Simulation summary

In2O3 in the amorphous phase, O atom (bonded to 4 In; 3.92 Å from the defect) at an O vacancy with one H 2.1 Å away (charge -1; as H on metal; the missing O was bonded to 3 In; the metals nearest to the vacant site are In at 1.6 Å, In at 1.8 Å, In at 2.1 Å, In at 3.6 Å and In at 3.8 Å); r2SCAN meta-GGA (remark: such values missed their lab check; a learned potential made the glass; it may ionize in a larger cell; metals trap two of the electrons, and in HSE06 such forms are almost never as stable as charge +1); electric quadrupole coupling constant C_Q of the O-17 nucleus -2.13 MHz; electric field gradient asymmetry parameter 0.56
alpha-Al2O3 [R-3c], C on O's site next to Si on Al's site, charge +1, spin 1, about C1 symmetry, nucleus: O with 4 Al at 1.86 to 1.99 Å, 2.68 Å from the atom with the most spin; PBEsol on HSE06 geometries; Fermi contact hyperfine coupling a_iso of ¹⁷O -11.1 MHz; anisotropic ¹⁷O hyperfine coupling constant b (A∥ = a + 2b) -3.85 MHz; electric quadrupole interaction constant eQV_zz/h of O-17 2.02 MHz; Voronoi atomic spin population ρ 0.048 electrons
4H-SiC, beryllium-on-silicon substitution (Be_{Si}), 4H polytype, charge 0, spin 1, on the hexagonal site of Si, about Cs symmetry, nucleus: Be with 3 C at 1.77 to 2.06 Å, part of the defect, 2.06 Å from the atom with the most spin; DD-PBE0 on HSE06 geometries; ⁹Be isotropic hyperfine interaction constant a 3.44 MHz; ⁹Be anisotropic hyperfine parameter b (A∥ = a + 2b) 0.75 MHz; ⁹Be nuclear quadrupolar coupling constant CQ -1.29 MHz; Voronoi atomic spin population ρ 0.117 electrons
Zn substituting for Al at the coincidence interface of Al-terminated θ-CuAl2(001) with two sheets of graphene, substituting on the most compressed Al site, one solute atom per 1.08 nm², matched at 3:20 surface cells, rotated by 15°, graphene strained by 3.5% and -0.4%; r2SCAN+rVV10 (remark: not checked against measurements; an idealized interface, with no sites tried inside the graphene); energy of the segregated solute minus that of the solute on a substitutional site in bulk CuAl2 -0.04 eV
Ru(0001) with 0.25 ML of O in hcp hollows, (2×2), band of the in-plane vibration of H bonded to three Ru (the higher in wavenumber of 2 such; one mode per cell) at the reacting site after the step Pt(MeCp)Me3 → C9H15Pt* + H* (Pt(MeCp)Me3 dissociates at a C-H bond of the ring's methyl), computational cell 1.0 nm² in area; DFT (PBEsol) (remark: not checked against measurements; the product may have lower forms); IIR per cell (E ⊥ surface) 0.8 km/mol
hydroxylated anatase TiO2(001) slab with 4.7 terminally bound OH per nm² of surface, surface O atom (bonded to Ti, and to Si of the adsorbate; accepting an H bond from O; 0.1 Å above the adsorbate-free surface's top heavy atom) beside the adsorbed product of the step O-H* + SiH2Cl2 → O-SiH2Cl* + HCl, 0.78 nm⁻² coverage; r2SCAN+rVV10 (remark: the real surface's full reconstruction is left out; the product may have lower forms); d(O–Ti) 1.86 Å; substrate–adsorbate bond distance d(O–Si) 1.64 Å; d(H···A) of the H-bond accepted from O 1.64 Å
a-In–Ga–Zn–O with cation ratio In:Ga:Zn = 2:1:2, Ga atom (bonded to 4 O; 3.39 Å from the defect) at an O vacancy holding one H (charge +1; as H on metal; the missing O was bonded to 2 Ga and 1 Zn; nearest metals Ga at 1.7 Å, Zn at 2.1 Å, Ga at 2.8 Å, Zn at 2.9 Å and In at 3.4 Å); LAK on r2SCAN geometries (remark: such values missed their lab check; a learned potential made the glass; includes a lasting rearrangement of the glass); ⁷¹Ga C_Q -16.4 MHz
melt-quenched amorphous InGaZnO4 (quench rate 3 K/ps), O atom (neighbours Ga at 1.89 Å (which has 5 O), Zn at 2.11 Å (5 O), In at 2.13 Å (6 O), In at 2.25 Å (6 O)), undefected host, quenched structure no. 8, broadening width 1 eV, energies corrected to reproduce the experimental peak in ZnO; LAK with a full core hole on r2SCAN geometries (remark: such values missed their lab check; a learned potential made the glass); O K-edge XANES onset energy at σ = 0.25 Mb 532.35 eV; E_centroid (O K-edge XAS, 528–548 eV) 538.51 eV; O K-edge XAS peak position (1st of 3 peaks) 533.9 eV; O K-edge photoabsorption peak location (no. 2 of 3) 537.6 eV; oxygen K-edge NEXAFS peak position (3rd peak out of 3) 540.6 eV
Ge–Sn bond oxidation in GeF3-SnH3 (GeSn model cluster) by aqueous HO2⁻, 3 additional explicit water molecules, 1 M etchant, stepwise oxidation; PBE0-D3(BJ)/SMD//B3LYP-D4 (remark: this method missed its lab check); reactant-complex free energy at 25 °C, referenced to the free reactants 58.6 kJ mol⁻¹; ΔG of the first intermediate (adduct) vs. separated reactants at 25 °C 27.0 kJ mol⁻¹; ΔG(separated reactants → adduct Int2) at 25 °C -14.2 kJ mol⁻¹; Gibbs free energy of TS3 (Ge-O bond cleavage) relative to the separated reactants at 25 °C -12.7 kJ mol⁻¹; Gibbs energy of the third reaction intermediate (adduct) minus the summed Gibbs energies of the individual reactants at 25 °C -32.0 kJ mol⁻¹; Gibbs energy of the fourth transition state relative to the separated reactants (Sn-O forms, Ge-Sn breaks and Ge-O breaks, 25 °C) 17.8 kJ/mol
Sb dopant at the coincident-lattice interphase boundary between Cu(111) and body-centred cubic Ta(110), 0.78 nm² of interface per solute atom, supercell with 14:10 surface cells, rotation angle 10.2°, in-plane strains in Ta of 3.1% and -2.7%; DFT (PBEsol) (remark: not checked against measurements; an idealized interface, with no sites tried inside the Ta); E_seg at the most favorable segregation site, relative to a substitutional site in bulk Cu (negative if bound) -0.57 eV
ferroelectric Pca2_1 Hf0.5Zr0.5O2(001) film sandwiched between O-terminated IrO2(100) electrodes under short-circuit conditions, 8 cation planes thick, ordered alloy, rutile IrO2 strained to fit the film, abrupt single-domain model, polarization counted from cubic fluorite, with 1 O removed for each outermost cation at its top interface, polarized away from the top interface; LDA on r2SCAN+rVV10 geometries (remark: not checked against measurements; an electrode reconstructed); internal electric field along the film normal (positive along the polarization) -4.9 MV/cm
AlEt3 adsorbed on hydroxylated monoclinic HfO2(001), with 7.6 bridging OH per nm², intact molecule, surface coverage 0.95 nm^-2; ωB97M-V//r2SCAN+rVV10 (remark: not checked against measurements; counts from the monomer, though the vapour can be largely dimers); adsorption energy (negative if bound) -2.02 eV
wurtzite AlN [P63mc], Ti on Al's site next to Zn on Al's site, charge +1, spin 1/2, about Cs symmetry, nucleus: Al with 4 N at 1.87 to 1.91 Å, 1.91 Å from the atom with the most spin; r2SCAN on HSE06 geometries; quadrupole coupling constant CQ(²⁷Al) 4.25 MHz; Voronoi atomic spin population ρ -0.001 electrons
the reaction NiCp(NO)* → Ni(NO)* + (Cp)* on Ni/Si-terminated NiSi(111) precovered with 5.2 Cl per nm², 1.16 nm² cell; harmonic transition-state theory on optB88-vdW//rev-vdW-DF2 (remark: the same calculation in rev-vdW-DF2 missed its lab check on clean surfaces' barriers; the saddle has no imaginary mode on a rigid slab; the surface itself rearranges; the layer rearranges into a higher form than its reference, and a lower one may exist; the search may have missed a lower arrangement of the layer; a lower path may have been missed; DFT didn't follow the whole path; may be too fast, as any rise to the separated fragments isn't counted); log10(reaction probability per collision from the gas) at 300 °C, site blocking by the layer ignored -7.2
TiSi [Pnma, orthorhombic], gold interstitial (Au_{i}); PBEsol on r2SCAN geometries (remark: not checked against measurements; it pushes an atom of Si off its site); heat of solution of Au from bulk gold 4.17 eV
a-Ga-Zn-O (cation ratio Ga:Zn = 2:1), Ga atom (bonded to 4 O at 1.87 to 1.94 Å), sample 6, generated by quenching, no defect introduced; r2SCAN with semicore states (remark: such values missed their lab check; a learned potential made the glass); ⁷¹Ga C_Q 33.0 MHz